Calculated properties

* decomposition of *SiH<sub>3</sub>SiH<sub>2</sub>SiH<sub>2</sub> to *SiH<sub>3</sub>SiH<sub>2</sub> and *SiH<sub>2</sub> over ScSi(010) terminated by both Sc and Si (lattice constants c < a < b): r2SCAN+rVV10//rev-vdW-DF2 (remark: not checked against measurements; the program warned about an electronic state) surface reaction energy ΔE, each adsorbate in its own cell -0.47 eV
* the gas-phase dissociation InHBr2⁺ → InBr2⁺ + H: ωB97M-V//ωB97X-D3(BJ) (remark: not checked against measurements) fragmentation energy at 0 K 0.76 eV
* amorphous In-Ga-Zn-O (In:Ga:Zn = 2:1:1), O atom (bonded to 2 In and 2 Zn; 2.84 Å from the defect) at interstitial H (charge -1; as H on metal; nearest metals Zn at 1.7 Å, In at 1.9 Å, In at 2.6 Å, Zn at 2.7 Å and In at 3.0 Å): r²SCAN (remark: such values missed their lab check; a learned potential made the glass; usually not the lowest form at this charge) ¹⁷O NMR quadrupolar coupling parameter C_Q -2.54 MHz, EFG asymmetry parameter η 0.51
* two-atom system of uncharged Zn and Cs in free space, lowest electronic state found, positive if the Cs end is positive: scalar-relativistic r2SCAN dipole moment at R = 1.3 Å 5.87 D, dipole moment at R = 1.4 Å 6.23 D, dipole moment at R = 1.5 Å 6.50 D, dipole moment at R = 1.6 Å 6.69 D, dipole moment at R = 1.8 Å 6.92 D, dipole moment at R = 2 Å 7.04 D
* H-terminated Ge(110) (apart from the reaction site), band of the symmetric Si-H stretch of SiH3 bonded to Ge (one mode per cell) at the reacting site after the step SiH4(g) → SiH3* + H* (at two bonded surface atoms (bare Ge and bare Ge)), 1.4 nm² cell: rev-vdW-DF2 (remark: the product may have lower forms) harmonic vibrational wavenumber ν̃ 2124 cm⁻¹
* NH<sub>2</sub> on GaN(0001) terminated by a 3:1 mix of OH and H<sub>2</sub>O on the top Ga atoms, coverage 0.95 per nm², intact: r2SCAN+rVV10 (remark: the slab has an unscreened polarization field; the surface is metastable, as it has a lower form) deformation energy of the surface 0.21 eV, molecular deformation energy on adsorption 0.01 eV, ΔE<sub>int</sub> of the deformed adsorbate and slab -0.60 eV, nonlocal dispersion contribution to the adsorption energy -0.10 eV, ΔE<sub>ZPE</sub> on adsorption 0.10 eV, maximum harmonic frequency of the adsorbate 3497 cm⁻¹
* clean ruthenium (0001) surface, reaction Si(OH)(OtBu)3 → Si(OH)(OtBu)2* + OtBu* (Si(OH)(OtBu)3 = tris(tert-butoxy)(hydroxy)silane), 1.01 nm² cell: r2SCAN+rVV10 (remark: not checked against measurements) reaction energy to the adsorbed products relative to the separated reactants (annealed surface) -2.63 eV
* ionizing collision of an electron with a free NbOF molecule producing NbF + O⁺ + 2e: CCSD(T)//ωB97X-D3(BJ) (remark: not checked against measurements; a large triples correction) thermochemical threshold at 0 K 21.12 eV
* the aqueous reaction H2O2 + H8Si4 (SMILES [SiH2]1[SiH2][SiH2][SiH2]1) → H2O + H8OSi4 (SMILES O1[SiH2][SiH2][SiH2][SiH2]1), undissociated molecules at 1 mol/L in pure water, no explicit solvent: LC-ωPBE-D3(BJ)/SMD//B3LYP-D4 (remark: checked against only a few measurements) reaction free energy at 25 °C -512.4 kJ/mol
* β-phase Si<sub>3</sub>N<sub>4</sub> (0001) surface functionalized with OH at 6.0 groups/nm² and NH at 6.0 groups/nm², etch step (*N)2(*NH)Si(OH) + HF(g) + HF(g) → (*N)2(*NH)SiF + HF(g) + H2O(g) (HF replacing OH, with a second HF as the proton's relay), 1.50 nm² cell: rev-vdW-DF2//r2SCAN+rVV10 (remark: not checked against measurements; the surface is metastable, as it has a lower form) ΣE(isolated products) − ΣE(isolated reactants) -0.28 eV
* dissociative electron capture by gaseous RuH<sub>2</sub>(CO)<sub>4</sub> to give RuH(CO)<sub>4</sub>⁻ and atomic hydrogen: PBE0-D3(BJ)//ωB97X-D3(BJ) (remark: not checked against measurements) thermochemical threshold at 0 K 0.35 eV
* gaseous IrH2Cl2, name: dichlorodihydridoiridium: r2SCAN-D4//ωB97X-D3(BJ) (remark: not checked against measurements) vertical IE 9.15 eV, adiabatic ionization energy (AIE) 9.01 eV, vertical electron affinity (VEA) 2.48 eV, EA_ad 2.73 eV, negative-ion vertical detachment energy 2.86 eV